Computed values

Y<sub>4</sub>MgPd intermetallic (space group F-43m) by DFT-r2SCAN => lowest formation energy of an A<sub>B</sub> + B<sub>A</sub> antisite defect pair 0.84 eV
HoGa<sub>2</sub> (holmium digallide) (space group P6/mmm) by DFT-r2SCAN (remark: another defect is cheaper) => lowest formation energy of an A<sub>B</sub> + B<sub>A</sub> antisite defect pair 4.36 eV
K2Ag4Se3 (space group C2/m) by DFT-r2SCAN (remark: another defect is cheaper) => lowest formation energy of an A<sub>B</sub> + B<sub>A</sub> antisite defect pair 1.35 eV
BiSc<sub>6</sub>Se<sub>3</sub> (bismuth scandium selenide) (space group P2<sub>1</sub>/m) by DFT-r2SCAN => lowest formation energy of an A<sub>B</sub> + B<sub>A</sub> antisite defect pair 2.68 eV